Formula, System, Theory, Remark, Initial-state O 1s binding-energy shift (relative to its element's mean in the defect-free film) [eV], Initial-state O 1s binding-energy shift (relative to the same atom without the defect) [eV]
amorphous In-Ga-Zn-O (In:Ga:Zn = 3:1:1), "O atom (bonded to 2 In and 1 Ga; 2.52 Å from the defect) at an O vacancy with one H 3.9 Å away (charge -1; as H on metal; the missing O was bonded to 2 In and 1 Zn; the metals nearest to the vacant site are Ga at 1.1 Å, Zn at 1.8 Å, Zn at 2.0 Å, In at 3.3 Å and Zn at 3.4 Å)", r²SCAN, "not checked against measurements; a learned potential made the glass; it may ionize in a larger cell; metals trap two of the electrons, and in HSE06 such forms are almost never as stable as charge +1; without the cell's charged background, about 0.2 eV higher per unit of positive charge; with the core hole its sign may differ", -0.04, -0.01
a-GaZnO (Ga:Zn = 1:1), "O atom (bonded to 1 Ga and 2 Zn; 3.33 Å from the defect) at an O vacancy (charge 0; the missing O was bonded to 3 Ga; nearest metals Ga at 1.5 Å, Ga at 1.9 Å, Ga at 2.1 Å, Zn at 3.2 Å and Zn at 3.6 Å)", r²SCAN, not checked against measurements; a learned potential made the glass; includes a lasting rearrangement of the glass; with the core hole its sign may differ, -0.45, -0.07
a-GaZnO (Ga:Zn = 1:2), "O atom (bonded to 1 Ga and 3 Zn; 3.13 Å from the defect) at an O vacancy holding two H (charge +2; as one H on metal and a hydroxyl; the missing O was bonded to 1 Ga and 3 Zn; nearest metals Ga at 1.7 Å, Zn at 2.1 Å, Zn at 2.3 Å, Zn at 2.9 Å and Ga at 3.4 Å)", r²SCAN, "not checked against measurements; a learned potential made the glass; without the cell's charged background, about 0.2 eV higher per unit of positive charge; with the core hole its sign may differ", 0.51, 0.11
amorphous In-Ga-Zn-O (In:Ga:Zn = 2:1:2), "O atom (bonded to 3 In and 1 Zn; 3.18 Å from the defect) at an O vacancy holding one H (charge +1; as H on metal; the missing O was bonded to 1 In and 3 Zn; nearest metals Zn at 1.9 Å, Zn at 2.3 Å, Zn at 2.5 Å, In at 2.8 Å and Zn at 3.8 Å)", r²SCAN, "not checked against measurements; a learned potential made the glass; without the cell's charged background, about 0.2 eV higher per unit of positive charge; with the core hole its sign may differ", 0.51, -0.01
amorphous Ga-Zn oxide (Ga:Zn = 5:1), "O atom (bonded to 3 Ga; 3.21 Å from the defect) at an O vacancy (charge +2; the missing O was bonded to 3 Ga; nearest metals Ga at 1.7 Å, Ga at 2.4 Å, Ga at 2.7 Å, Ga at 2.9 Å and Ga at 3.2 Å)", r²SCAN, "not checked against measurements; a learned potential made the glass; without the cell's charged background, about 0.2 eV higher per unit of positive charge; with the core hole its sign may differ", -0.46, 0.25
non-crystalline In2O3, "O atom (bonded to 3 In; 2.95 Å from the defect) at two interstitial H from a split H2 (charge 0; as one H on metal and a hydroxyl; the metals nearest to either H are In at 1.7 Å, In at 2.7 Å, In at 2.8 Å, In at 2.9 Å and In at 3.2 Å)", r²SCAN, not checked against measurements; a learned potential made the glass; includes a lasting rearrangement of the glass; with the core hole its sign may differ, -0.34, 0.12
amorphous In-Ga-Zn-O (In:Ga:Zn = 2:3:1), "O atom (bonded to 1 In and 2 Ga; 3.95 Å from the defect) at interstitial H (charge -1; as H on metal; nearest metals In at 1.8 Å, Zn at 1.9 Å, Ga at 2.3 Å, In at 2.6 Å and In at 3.5 Å)", r²SCAN, "not checked against measurements; a learned potential made the glass; usually not the lowest form at this charge; includes a lasting rearrangement of the glass; without the cell's charged background, about 0.2 eV higher per unit of positive charge; with the core hole its sign may differ", 0.11, 0.33
amorphous In-Ga-Zn oxide (In:Ga:Zn = 1:1:4), "O atom (bonded to 1 In, 1 Ga and 1 Zn; to 1 In, 1 Ga and 2 Zn without the defect; 2.10 Å from the defect) at an O vacancy with one H 3.8 Å away (charge -1; as H on metal; the missing O was bonded to 1 In, 1 Ga and 2 Zn; the metals nearest to the vacant site are Zn at 1.6 Å, In at 1.6 Å, Zn at 2.1 Å, Zn at 2.4 Å and Ga at 2.9 Å)", r²SCAN, "not checked against measurements; a learned potential made the glass; it may ionize in a larger cell; metals trap two of the electrons, and in HSE06 such forms are almost never as stable as charge +1; without the cell's charged background, about 0.2 eV higher per unit of positive charge; with the core hole its sign may differ", -0.40, -0.24